crystal & case & method & remark & cell length a [Å] & b [Å] & cell length c [Å] \\
\hline
Pca2₁ Hf$_{0.5}$Zr$_{0.5}$O$_2$ with 3.12% Ca on cation sites, compensated by vacancies on 1.56% of O sites & (111) film, 0% biaxial strain, one Zr$_{16}$Hf$_{15}$CaO$_{63}$ SQS & r2SCAN+rVV10 & not checked against measurements & 5.251 & 5.049 & 5.083 \\